DFT results

Task: estimate the PBEsol ΔSCF on r2SCAN+rVV10 geometries result for a C atom (in C2H6In; bonded to 3 H and In; one of 2 alike) of the adsorbed product of the step Si-H* + InMe3 → Si-InMe2* + CH4 on (2×1)-reconstructed Si(100) surface with each dimer atom capped by one H (coverage = 0.85/nm2) (remark: its lab check passed, but had no case like this; the product may have lower forms).
Answer: C 1s core-level binding energy (CLBE, from the surface's pre-adsorption vacuum level, aligned to one measured peak) 288.50 eV

Task: estimate the RPBE ΔSCF on r2SCAN+rVV10 geometries result for a C atom (bonded to 3 H and Si, and to Ti of the surface; one of 2 alike) of intact adsorbed SiMe3(NHSiMe3) on bare C54-TiSi2(001) (coverage 0.64 per nm²) (remark: its lab check passed, but had no case like this; the thin slab distorts; the surface is metastable, as it has a lower form; a bond of the surface opens).
Answer: C 1s binding energy (referenced to the Fermi level, calibrated to one measured line) 284.64 eV

Task: estimate the HSE06 ΔSCF on r2SCAN+rVV10 geometries result for a C atom (bonded to 2 H, C and Ga; one of 3 alike) of intact adsorbed GaEt3 on α-cristobalite SiO₂(101) surface with 4.9 single silanol groups per nm² (coverage = 0.61/nm2) (remark: its lab check passed, but had no case like this).
Answer: C 1s core-level binding energy (CLBE, from the surface's pre-adsorption vacuum level, aligned to one measured peak) 288.86 eV

Task: estimate the HSE06 ΔSCF on r2SCAN+rVV10 geometries result for a C atom (bonded to H, N and C; one of 2 alike) of intact adsorbed pyridine on InGaZnO₄ (amorphous, bare surface) (coverage = 0.86/nm2) (remark: its lab check passed, but had no case like this; one small patch, and a learned potential made the glass).
Answer: C 1s core-level binding energy (CLBE, from the surface's pre-adsorption vacuum level, aligned to one measured peak) 292.02 eV

Task: estimate the r2SCAN ΔSCF on r2SCAN+rVV10 geometries result for a C atom (bonded to 2 H, N and C; one of 3 alike) of intact adsorbed NEt3 on hydroxylated monoclinic HfO2(-111), with 2.3 terminal OH and 2.3 bridging OH per nm² (coverage 0.76 per nm²) (remark: its lab check passed, but had no case like this).
Answer: C 1s core-level binding energy (CLBE, from the surface's pre-adsorption vacuum level, aligned to one measured peak) 290.57 eV

Task: estimate the RPBE ΔSCF on r2SCAN+rVV10 geometries result for a C atom (bonded to 3 H and C; one of 2 alike) of intact adsorbed iPrOH on (2×2)-O/Ru(0001) (0.25 ML, hcp hollow) (coverage = 0.99/nm2) (remark: the hole is probably overscreened in this small cell).
Answer: C 1s binding energy (referenced to the Fermi level, calibrated to one measured line) 285.25 eV

Task: estimate the PBEsol ΔSCF on r2SCAN+rVV10 geometries result for a C atom (in C2H5; bonded to 2 H and C, and to Rh of the surface) of the adsorbed product of the step ZnEt2 → ZnEt* + Et* on Rh(111) (clean surface) (coverage = 1.01/nm2) (remark: its lab check passed, but had no case like this; the product may have lower forms).
Answer: C 1s binding energy (referenced to the Fermi level, calibrated to one measured line) 283.05 eV

Q: What does r2SCAN ΔSCF on r2SCAN+rVV10 geometries give for a C atom (bonded to 2 H, C and Ga; one of 3 alike) of intact adsorbed GaEt3 on amorphous Si₃N₄ slab terminated by NH₂ (4.3 nm⁻²) and NH (4.3 nm⁻²) (coverage = 0.86/nm2) (remark: its lab check passed, but had no case like this; one small patch, and a learned potential made the glass; the surface is metastable, as it has a lower form)?
A: The C 1s core-level binding energy (CLBE, from the surface's pre-adsorption vacuum level, aligned to one measured peak) is 287.33 eV.

Task: estimate the r2SCAN ΔSCF on r2SCAN+rVV10 geometries result for a C atom (bonded to H, 2 C and Co; one of 6 alike) of intact adsorbed CoCp2 on bare RuAl(110) surface (coverage = 1.00/nm2) (remark: its lab check passed, but had no case like this; partly dissociated, with a bond stretched by over 18%; at best metastable, as a reacted form is lower).
Answer: C 1s binding energy (referenced to the Fermi level, calibrated to one measured line) 284.38 eV

Q: What does r2SCAN ΔSCF on r2SCAN+rVV10 geometries give for a C atom (bonded to H, 2 C and Mg; C-C 1.41 to 1.42 Å, C-Mg 2.46 Å; one of 2 alike) of intact adsorbed MgCp2 on bare (0001) surface of α-Al₂O₃ (coverage = 0.73/nm2) (remark: its lab check passed, but had no case like this; partly dissociated, with a bond stretched by over 18%)?
A: The C 1s core-level binding energy (CLBE, from the surface's pre-adsorption vacuum level, aligned to one measured peak) is 289.31 eV.

Q: What does r2SCAN ΔSCF on r2SCAN+rVV10 geometries give for a C atom (in C2H6Al; bonded to 3 H and Al; C-Al 2.00 Å) of reacted AlMe2Cl (split into C2H6Al (on O) and Cl (on Zn)) on hydroxylated wurtzite ZnO(0001) with a bridging OH density of 5.6 × 10¹⁴ cm⁻² (coverage = 0.92/nm2) (remark: its lab check passed, but had no case like this; the slab has an unscreened polarization field; the slab's own field lowers the top's lines by roughly 0.2 eV against the substrate's; other products may be lower)?
A: The C 1s core-level binding energy (CLBE, from the surface's pre-adsorption vacuum level, aligned to one measured peak) is 286.61 eV.

Q: What does HSE06 ΔSCF on r2SCAN+rVV10 geometries give for a C atom (bonded to H, C, Si and Cu) of gaseous (hexafluoroacetylacetonato)(vinyltrimethylsilane)copper (Cu(hfac)(vtms)) (single molecule in vacuum) (remark: its lab check passed, but lacked some of these elements)?
A: The C 1s ionization potential (IP, relative to vacuum, aligned to one experimental line) is 290.30 eV and the ΔEB(C 1s) relative to C bound to 4 H in CH₄(g) is -0.54 eV.

Task: estimate the PBEsol ΔSCF on r2SCAN+rVV10 geometries result for a C atom (bonded to 3 H and N; one of 4 alike) of intact adsorbed SiMe2(NMe2)2 on Co(0001) (clean surface) (coverage = 1.19/nm2) (remark: its lab check passed, but had no case like this; the hole is probably overscreened in this small cell).
Answer: C 1s binding energy (referenced to the Fermi level, calibrated to one measured line) 285.70 eV

Q: What does PBEsol ΔSCF on r2SCAN+rVV10 geometries give for a C atom (in C2H5Zn; bonded to 2 H, C and Zn) of reacted ZnEt2 (split into C2H5Zn (on W) and C2H5 (on W)) on W(110) (clean surface) (coverage = 0.88/nm2) (remark: its lab check passed, but had no case like this; other products may be lower)?
A: The C 1s binding energy (referenced to the Fermi level, calibrated to one measured line) is 283.29 eV.

Q: What does PBEsol ΔSCF on r2SCAN+rVV10 geometries give for a C atom (in C10H14CuO4; bonded to O and 2 C, and to 2 Mo of the surface) of the adsorbed product of the step Cu(acac)2 → Cu(acac)* + acac* on bare Mo(110) (coverage 0.89 per nm²) (remark: its lab check passed, but had no case like this; the product may have lower forms)?
A: The C 1s binding energy (referenced to the Fermi level, calibrated to one measured line) is 285.71 eV.

Task: estimate the RPBE ΔSCF on r2SCAN+rVV10 geometries result for a C atom (bonded to 3 H and N; one of 6 alike) of intact adsorbed SiH(NMe2)3 on adsorbate-free (111) surface of CoSi₂ with Si/Co/Si as its top three atomic layers (coverage = 0.91/nm2) (remark: its lab check passed, but had no case like this; at best metastable, as a reacted form is lower; the hole is probably overscreened in this small cell).
Answer: C 1s binding energy (referenced to the Fermi level, calibrated to one measured line) 286.10 eV